{"compound": "tetragonal InAl2NP2", "space_group": "I-4m2, no. 119", "system": "substitutional O on the N site, sublattice concentration 1/5", "method": "hybrid DFT (HSE06)", "calculated largest energy gap near the Fermi level [eV]": 0.816, "calculated E_LUMO − E_HOMO [eV]": 0.000}
{"compound": "rhombohedral Cd3Zn2S2Se3", "space_group": "R3m, no. 160", "system": "substitutional Te on the S site (next to 3 Cd and 1 Zn), 12.5% Te-doped", "method": "B1WC", "calculated largest energy gap near the Fermi level [eV]": 1.537, "calculated E_LUMO − E_HOMO [eV]": 1.537}
{"compound": "monoclinic InGa4AlSb6", "space_group": "Pm, no. 6", "system": "neutral Ga-on-Sb antisite defect (site 5 of 6), 24 atoms per supercell", "method": "hybrid DFT (HSE06)", "calculated largest energy gap near the Fermi level [eV]": 0.503, "calculated E_LUMO − E_HOMO [eV]": 0.000}
{"compound": "rhombohedral Ba3W2O9", "space_group": "R-3c, no. 167", "system": "substitutional Ca on the Ba site, sublattice concentration 1/6", "method": "DFT (r2SCAN)", "calculated largest energy gap near the Fermi level [eV]": 3.933, "calculated E_LUMO − E_HOMO [eV]": 3.933}
{"compound": "orthorhombic lanthanum tantalate", "method": "GW (G₀W₀@r²SCAN)", "calculated largest energy gap near the Fermi level [eV]": 5.221, "calculated E_LUMO − E_HOMO [eV]": 5.221}
{"compound": "monoclinic Pb3Zn2S2Te3", "space_group": "Cm, no. 8", "method": "mBEEF", "calculated largest energy gap near the Fermi level [eV]": 1.125, "calculated E_LUMO − E_HOMO [eV]": 1.125}
{"compound": "monoclinic Zr2TiGeO8", "space_group": "P2, no. 3", "system": "substitutional Sb on the Ge site, sublattice concentration 1/4", "method": "hybrid DFT (HSE06)", "calculated largest energy gap near the Fermi level [eV]": 3.485, "calculated E_LUMO − E_HOMO [eV]": 0.935, "total magnetic moment per cell [Bohr magnetons]": 1, "maximum atom-resolved spin moment [Bohr magnetons]": 0.161}
{"compound": "cubic cadmium sulfide", "space_group": "F-43m, no. 216", "system": "substitutional Na on the Cd site, sublattice concentration 1/16", "method": "hybrid DFT (HSE06)", "calculated largest energy gap near the Fermi level [eV]": 2.215, "calculated E_LUMO − E_HOMO [eV]": 0.000, "measured": "undoped CdS (zincblende, F-43m): band gap = 2.4 eV (300 K, direct)"}